First-principles data

According to PBEsol ΔSCF on r²SCAN+rVV10 geometries, a surface Si atom (bonded to 3 Si, and to C of the adsorbate; 0.3 Å below the adsorbate-free surface's top heavy atom) beside reacted acetylacetone (enol) (split into C5H7O (on Si) and OH (on Si)) on bare Si(100), with buckled dimers (p(2×2)) (coverage 0.85 per nm²) (remark: other products may be lower) has a core-level Si 2p3/2 binding energy (from the vacuum level of the adsorbate-free surface, calibrated to one measured line) of 104.65 eV and a core-level Si 2p3/2 binding-energy shift (relative to the substrate's own line) of 0.31 eV.

According to a mean-field microkinetic model on rev-vdW-DF2 (worse than guessing on published processes), the Rh(C2H4)2(acac)/O2/NH3 ABC-type thermal ALD process for Rh on Rh(111) (doses: 10 Pa for 2 s then 100 Pa for 10 s then 100 Pa for 10 s, with 5 s purges, acac: acetylacetonate) (remark: this model missed its lab check; depends on steps whose barriers are unknown; the model has no sink for the precursor's carbon, so any that stays limits growth; self-limited growth) has a net Rh growth per cycle (200 °C) of 1.8 atoms/nm², a net Rh growth per cycle (300 °C) of 2.7 atoms/nm² and a net Rh growth per cycle (400 °C) of 3.3 atoms/nm².